DFT results

formula  symmetry  system  functional  remark  result
monoclinic In7Si2  #11  -  PET-MAD, harmonic, on a structure that the potential relaxed and DFT didn't  -  wavenumber of the lowest-lying q = 0 optical phonon computed with an ML potential (negative for an unstable mode) 6 cm^-1; highest Γ-point phonon frequency without LO-TO splitting (machine-learning potential) 515 cm^-1; phonon ω_min over cell-doubling q (ML potential, < 0 if imaginary) -19 cm^-1; MLIP minimum phonon frequency ω_min (negative if imaginary, otherwise 0) -19 cm^-1; highest phonon frequency from a machine-learned interatomic potential 515 cm^-1
NiBTe3  C2/m  -  r2SCAN+rVV10  -  magnetization M 0.00 μB/atom
TmFePd6  P4/mmm  (110) surface  r2SCAN meta-GGA  -  specific surface energy 1.73 J m-2
orthorhombic BiIr2O7  #29  -  r2SCAN+rVV10  the magnetic order is undecided  maximum atomic magnetic moment μ_max 0.19 μ_B; saturation magnetisation μ_0M_s 0.00 T; Fermi-level spin polarization magnitude 0.00 %; E(lowest non-FM order) − E(FM) -2 meV per magnetic atom
Ru4Si3  Pnma  -  r2SCAN meta-GGA  -  shear modulus of elasticity 116 GPa; Young's modulus 302 GPa
triclinic KCu2Cl4F  #2  -  r2SCAN meta-GGA  -  theoretical band gap 0.19 eV
orthorhombic Ca2SnS4  #63  (001) slab  r2SCAN+rVV10  perhaps lowered by a distortion  specific surface energy 0.45 J m-2
orthorhombic CaCdSe2  #62  -  r2SCAN meta-GGA  -  cell volume per atom 24.7 Å³/atom
orthorhombic Th2NiC  #63  -  derived from the RPA on the volume (on r2SCAN's orbitals)  -  thorium mass per unit volume (RPA) 9.43 g/cc
CaFe2O3  Pmmn  -  r2SCAN+U  -  cell volume per atom 11.5 Å³/atom
orthorhombic K2ZnSi  #63  -  r2SCAN meta-GGA  -  crystal density 2.34 g/cc; E_hull (compound itself excluded from the hull) 0 meV per atom; crystal binding energy relative to isolated atoms 2.06 eV atom⁻¹
tetragonal Ca4P2Te  #122  -  r2SCAN meta-GGA  -  cell volume per atom 25.8 Å³/atom
NaAlH4  I41/a  -  r2SCAN meta-GGA  -  energy cost of H2 loss 0.32 eV per molecule; mass loss as H2 in the first decomposition step 2.24 %
Ca3V2O7  Cmc21  -  r2SCAN+U  -  bulk modulus 158 GPa
Ti3Mn3C  Fd-3m  -  r2SCAN meta-GGA  -  formation enthalpy -0.36 eV atom⁻¹
hexagonal LaSc2N3  #194  -  r2SCAN meta-GGA  -  cell volume per atom 16.5 Å³/atom
monoclinic CrAgGe2  #12  -  r2SCAN meta-GGA  -  formation enthalpy 0.07 eV atom⁻¹
orthorhombic CoPd5Ge2Si  #38  (102) slab  r2SCAN meta-GGA  -  specific surface energy 1.25 J m-2
TiTcO4  P-421m  -  r2SCAN+U  -  bulk modulus 242 GPa
hexagonal Ca2La3RuPb3  #193  -  r2SCAN meta-GGA  -  crystal density 7.28 g/cc; E_hull (compound itself excluded from the hull) 45 meV per atom; crystal binding energy relative to isolated atoms 4.07 eV atom⁻¹; DOS at EF 0.54 per eV per atom
monoclinic Ba2PF  #15  -  r2SCAN meta-GGA  -  theoretical band gap 1.89 eV
rhombohedral Zn2HfGeO6  #146  -  r2SCAN+rVV10  -  cell volume per atom 10.4 Å³/atom
NaOH  Pbcm  -  r2SCAN meta-GGA  -  shear modulus of elasticity 27 GPa; Young's modulus 66 GPa
triclinic ordered Sn0.25Ge0.25Si0.5  #2  -  r2SCAN meta-GGA  -  crystal density 4.21 g/cc; E_hull (compound itself excluded from the hull) 51 meV per atom; crystal binding energy relative to isolated atoms 4.07 eV atom⁻¹; DOS at EF 0.09 per eV per atom
YFeIr  Cmcm  -  r2SCAN meta-GGA  -  cell volume per atom 17.3 Å³/atom
orthorhombic TiGeRuO6  #35  -  r2SCAN meta-GGA  -  formation enthalpy -2.08 eV atom⁻¹
trigonal MnIr2Ga2  #164  -  r2SCAN meta-GGA  -  bulk modulus 176 GPa
orthorhombic K3NaCd2Bi2O  #71  -  r2SCAN meta-GGA  -  shear modulus of elasticity 15 GPa; Young's modulus 38 GPa
rhombohedral MgNb2N4  #166  -  r2SCAN meta-GGA  -  theoretical band gap 0.00 eV
triclinic ScMgNi5  #1  -  r2SCAN meta-GGA  -  formation enthalpy -0.30 eV atom⁻¹
YCo2Cu3  P6/mmm  -  r2SCAN meta-GGA  -  crystal density 7.76 g/cc; E_hull (compound itself excluded from the hull) 19 meV per atom; crystal binding energy relative to isolated atoms 4.35 eV atom⁻¹; DOS at EF 0.46 per eV per atom
Pt2Au2IrO5  Pmn21  no spin  r2SCAN meta-GGA  -  crystal density 14.01 g/cc; crystal binding energy relative to isolated atoms 4.41 eV atom⁻¹; DOS at EF 0.297 per eV per atom